DFT-PBEsol gives the (110) face of Mo-Fe-Al compound MoFe2Al in Fm-3m (6.1 Å slab) (remark: not the ground state) a work function of 4.75 eV.
DFT-PBEsol gives a thin film exposing the (100) face of Ca-Pd-In compound CaPd4In2 (about 8 Å thick, orientation given in the ordered crystal's axes, with lead in place of the outermost indium) a work function of 4.33 eV.
DFT (LDA) predicts that the (10-10) face of Sc-Ti-Ir compound ScTiIr in P-62m (15.0 Å slab) has a work function of 2.92 eV.
DFT (r2SCAN) gives the (001) face of barium iridium oxide (Ba2IrO3) in Immm (13.3 Å slab) a work function of 1.50 eV.
DFT-PBEsol gives a two-dimensional structure of S3TaTeW (remark: doubtful) a work function of 5.63 eV.
hybrid DFT (HSE06) gives the (110) face of La-Ag-Cu compound La8AgCu2 in C2/m (5.0 Å slab) a work function of 2.59 eV.
HISS gives the (001) surface of NbAu2 in I4/mmm (18.1 Å film) a work function of 4.32 eV.
hybrid DFT (HSE06) gives a (100) film of Rh4NiZn (about 13 Å thick (on the ordered crystal's own axes), with Fe for the outermost Ni) (remark: doubtful) a work function of 4.70 eV.
r2SCAN+SOC predicts that the (11-20) face of Ir-Ag-Cu-Al compound IrAg2CuAl4 in P3m1 (10.5 Å slab) (remark: doubtful: the cells may differ in a second way, such as a distortion that only some of them made, so their differences needn't come from the stated change) has a work function of 4.59 eV.
hybrid DFT (HSE06) gives Sb_Si in a sheet of silicon ditelluride (1 out of 8) a work function of 4.98 eV.
hybrid DFT (HSE06) gives the (100) face of Ba-Pt-In compound BaPtIn3 in P4/nmm (4.8 Å slab) a work function of 3.10 eV.
vdW-DF-cx gives the (110) face of Mg-Zr-Ir-Al compound MgZrIrAl in F-43m (9.0 Å slab) a work function of 3.16 eV.
hybrid DFT (HSE06) gives a (001) film of AgNiO2 (about 7 Å thick (on the ordered crystal's own axes), with Na for the outermost Ag) (remark: doubtful: this k-mesh is coarse for a metal) a work function of 4.25 eV.
vdW-DF3-opt2 gives a thin film exposing the (0001) face of Mg-Cu-Al compound Mg2CuAl (ca. 13 Å thick, in the ordered crystal's own setting) a work function of 3.07 eV.
HISS predicts that a thin film exposing the (11-20) face of Ag-Cu compound AgCu2 (~8 Å thick ({211} of the parent cubic lattice), outermost Ag replaced by Pt) (remark: doubtful) has a work function of 4.67 eV.
BEEF-vdW gives the (001) face of inverse trirutile O6V2W (4.3 Å slab) a work function of 3.81 eV.
DFT (LDA) predicts that the (110) face of Sc-Ni-Al compound ScNi5Al4 in P4/mmm (6.1 Å slab) has a work function of 4.45 eV.
DFT (LDA) predicts that the (110) face of Ta-Cr compound Ta3Cr in P4/mmm (8.9 Å slab) has a work function of 4.83 eV.
DFT-PBEsol predicts that the (010) face of Mg-Pd-Zn compound MgPd6Zn5 in Cmmm (12.3 Å slab) has a work function of 4.49 eV.
DFT-PBEsol predicts that the (110) face of Mg-Sc-Ni compound Mg3ScNi4 in P4/mmm (6.5 Å slab) has a work function of 4.09 eV.
HISS gives the (10-10) face of Sr-Au-Ga compound Sr2Au3Ga6 in P-62m (6.8 Å slab) a work function of 3.40 eV.
r2SCAN+D3(BJ)-ATM gives the (110) surface of Nb2Ti3C5 in C2/m (8.7 Å film) a work function of 3.48 eV.
DFT (r2SCAN) gives the (100) surface of BeZnGe2As4 in I-42m (13.8 Å film) a work function of 4.62 eV.
hybrid DFT (HSE06) gives the (110) face of Mg-Sc-Ni compound MgSc5Ni4 in P4/mmm (4.5 Å slab) a work function of 3.18 eV.
hybrid DFT (HSE06) predicts that the (100) face of Mn-Fe-Ni compound MnFe2Ni in I4/mmm (3.5 Å slab) has a work function of 3.91 eV.
DFT-PBEsol gives the (110) face of COTi2 in I4_1/amd (7.5 Å slab) a work function of 3.21 eV.
DFT-PBEsol predicts that the (100) face of calcium cobalt palladium germanide (CaCoPdGe2) in I-4m2 (6.1 Å slab) has a work function of 4.07 eV.
HSEsol predicts that the (110) surface of Y2ZrAs3 in I4/mmm (11.3 Å film) has a work function of 3.55 eV.
BEEF-vdW gives a thin film exposing the (100) face of calcium tin selenide (CaSn4Se6) (about 9 Å thick, orientation given in the ordered crystal's axes, with tellurium in place of the outermost selenium) a work function of 5.06 eV.
r2SCAN+SOC gives the (110) face of Ti-Mo-Au compound Ti2MoAu in P4/mmm (4.5 Å slab) a work function of 4.27 eV.
DFT-PBEsol predicts that the (101) face of Sr-Cu compound Sr2Cu in I4/mcm (10.3 Å slab) (remark: doubtful: the cells may differ in a second way, such as a distortion that only some of them made, so their differences needn't come from the stated change) has a work function of 2.59 eV.
DFT-PBEsol gives the (100) surface of SrFe2NAs in Cmcm (3.9 Å film) a work function of 3.32 eV.